Computed values

| Formula | System | Method | Remark | Mean net atomic charge (Bader) before modification, surface Ge that gains 1 added H neighbours [e] | Post-modification mean Bader charge of surface Ge bound to 1 added H [e] | Mean length of the intact back bonds to Ge, Si before the modification (surface Ge bonded to 1 H of the added atoms) [Å] | Mean length of the intact back bonds to Ge, Si after the modification (surface Ge bonded to 1 H of the added atoms) [Å] |
|---|---|---|---|---|---|---|---|
| Si0.5Ge0.5(100)-(2×1), each dimer atom carrying one H, after 2.4 HCl per nm² have adsorbed | periodic surface cell, 1.23 nm² in area | r2SCAN+rVV10 | a rebuilt layer, which a real surface needn't reach; one random arrangement of the alloy | 0.09 | 0.45 | 2.412 | 2.385 |